DFT results

[DFT-r2SCAN] ZrThBa₂O₆ [P4/mbm]: D_calc = 6.98 g/cc, E_coh = 6.85 eV per atom